Computed values

## triclinic Al2As2B2NP [#1]
GGA-PBEsol results
isotropic aggregate V_S: 4.398 km/s
Debye temperature from elastic constants: 601.9 K

## tetragonal BaNa2SiTe4 [#121]
vdW-DF-C09 results
V/N: 34 Å^3/atom

## Li3Lu2ScPt3Ge3 [Imm2]
PET-OMAD-S (machine-learned potential) results
formation energy: -0.9 eV atom⁻¹

## tetragonal CuGe2PdSc [#119], (001) in-plane biaxial strain of -3.6%
r²SCAN results
lattice parameter along the a axis: 3.794 Å
c lattice constant: 10.98 Å
crystal density: 7.569 g/cc
nearest-neighbor distance averaged over all atoms: 2.517 Å
minimum distance from Ge to its nearest neighbors: 2.369 Å
distance from germanium to the furthest atom in its first coordination sphere: 2.456 Å

## hexagonal Cu2SiSr [#194]
r²SCAN results
calculated E_g: 0.0 eV

## tetragonal AgHfPd2 [#139]
PET-OMat-S (machine-learned potential) results
VRH shear modulus G: 64.71 GPa
E_Hill: 170.7 GPa
elastic constant C11: 203.5 GPa
elastic constant C12: 125.9 GPa
elastic constant C13: 133.1 GPa
elastic constant C33: 225.6 GPa

## MgCd3Zn3S7 [R3m]
GGA-PBEsol results
formation energy: -0.8 eV atom⁻¹

## orthorhombic BiCoS [#31]
WC results
calculated E_g: 0.0 eV

## delta′-NNb, pressurized to 5 GPa
PET-OMAD-S (machine-learned potential) results
remark: without LO-TO splitting
highest optical phonon frequency at Γ: 677 cm-1

## trigonal Co5IrNi3 [#157]
GGA-PBEsol results
lowest zone-center optical phonon frequency (negative if imaginary): 112.8 cm-1

## PtAg2Zn3 [P4/mmm]
r2SCAN+SOC results
V/N: 15 Å^3/atom

## cubic MoSi [#198]
HSE results
calculated E_g: 0.0 eV

## tetragonal Co2CuHf3 [#123]
GGA-PBEsol results
remark: without LO-TO splitting
highest optical phonon frequency at Γ: 186 cm-1

## rhombohedral In3Sc3Se8Zr [#166]
r²SCAN results
crystal density: 4.979 g/cc
nearest-neighbor distance averaged over all atoms: 2.810 Å
lattice parameter along the a axis: 7.772 Å
c lattice constant: 22.99 Å
mean Zr-site bond distance (CN = 6): 2.713 Å

## WFe2Ni [P4/mmm], at 2.5 GPa
SCAN results
average DOS within approximately ±0.2 eV of the Fermi level: 0.473 states/eV per atom
Fermi velocity averaged over the Fermi surface: 3.920 10⁵ m/s
spin polarization near the Fermi level: -53.50 %
maximum atom-resolved spin moment: 1.642 μB

## monoclinic CdMgSe3TeZn2 [#8], strained +1.5% in shear between [010] and [001]
PET-MAD-S 1.6+D3(BJ) (machine-learned potential) results
strain energy per atom: 0.379 meV/atom
shear stress component: 0.329 GPa

## trigonal K3Na2P2Rb [#156], constrained to the RbK3Na2As2 lattice
r²SCAN results
remark: without LO-TO splitting
highest optical phonon frequency at Γ: 176 cm-1

## monoclinic CuH2K [#12], under uniaxial strain of +2% in the [001] direction
r²SCAN results
V/N: 16 Å^3/atom

## cubic AgAsCl6Fr2 [#225]
r²SCAN results
remark: without LO-TO splitting
highest optical phonon frequency at Γ: 258 cm-1

## LaHS2 [P21/m], -3% uniaxial strain along [100]
HSE results
lattice parameter along the a axis: 5.387 Å
b-axis lattice constant: 4.551 Å
c lattice constant: 7.623 Å
crystal density: 3.812 g/cc
nearest-neighbor distance averaged over all atoms: 2.090 Å
minimum distance from H to its nearest neighbors: 1.341 Å

## tetragonal Al2Co3Cu [#99], (001) in-plane biaxial strain of -1.5%
GGA-PBEsol results
remark: without LO-TO splitting
highest optical phonon frequency at Γ: 352 cm-1

## orthorhombic H4KNaRb2 [#65]
r2SCAN+D3(BJ)-ATM+SOC results
calculated E_g (direct): 2.954 eV

## tetragonal Ti4Zn [#139], (100) in-plane biaxial strain of +2.4%, no out-of-plane cell relaxation
DFT-LDA results
average DOS within approximately ±0.2 eV of the Fermi level: 1.402 states/eV per atom

## tetragonal Cd2Cl7Rb3 [#139]
HSE results
calculated E_g: 3.9 eV